Formula, Space group, Case, Theory, Remark, Result
tetragonal IrRhAl2(110) surface, No. 123, 10.5 Å film, PBEsol, -, surface energy per unit area 2.1 J m-2
α-Ta2C(10-10) surface, No. 164, 5.4 Å film, PBE, -, density of states within about 0.2 eV of the Fermi energy 0.959 states/eV per atom
rhombohedral Pt2STe, No. 160, -, PBE+D3(BJ), -, a-axis lattice constant 3.757 Å; c lattice constant 19.20 Å; density 11.68 g/cm³; mean nearest-neighbour distance 2.467 Å; mean interlayer spacing ⟨d⟩ 6.399 Å
FeB-type TiSi, Pnma, "(100) surface, 9.8 Å film", PBE, -, mean nearest-neighbour distance 2.463 Å; slab thickness between the outermost nuclei 8.153 Å; closest atom–atom distance 2.385 Å
L10 NiFe(110) surface, -, 7.1 Å film, PBE, -, magnetization M 1.7 μ_B/atom
trigonal CdHgSe2(11-20) surface, No. 156, 8.8 Å film, HSE06, -, electron affinity (EA) 4.4 eV
monoclinic AgAlAs2P2, No. 5, "Si_{As}, 1 in 8", r2SCAN, -, a-axis lattice constant 10.32 Å; cell parameter along the b axis 4.367 Å; c lattice constant 7.300 Å; mean distance between the dopant and its 4 nearest neighbours 2.382 Å; relative change in volume per atom -0.357 %
tetragonal SrCa2F6, No. 139, -, PBEsol, -, low-frequency dielectric constant 8
monoclinic Ti2SiGe3, No. 5, -, PBE, -, density of states within about 0.2 eV of the Fermi energy 0.360 states/eV per atom
Cu2TeSe, P-6m2, "(11-20) surface, 6.1 Å film", SevenNet-0 (machine-learned potential), -, surface energy per unit area 0.2 J m-2
2H-CuScO2, P63/mmc, "neutral O vacancy, 32-atom cell, from the pure elements", LDA, doubtful: it includes the strain energy of another functional's geometry, energy of formation 6.1 eV
monoclinic Sn2Si4C5Ge, No. 8, -, r2SCAN, -, mean separation ⟨d⟩ between tin and its 2 closest neighbors 2.163 Å